First-principles data

Q: What does r2SCAN give for a neutral N interstitial in Ta2Si [I4/mcm] (24-atom cell, Ta-rich)?
A: The formation energy is -0.22 eV.

Task: estimate the PBEsol result for a Ni_Co^× center in CuNiCo [I4mm, #107] (27-atom cell, from the pure elements).
Answer: formation energy -0.11 eV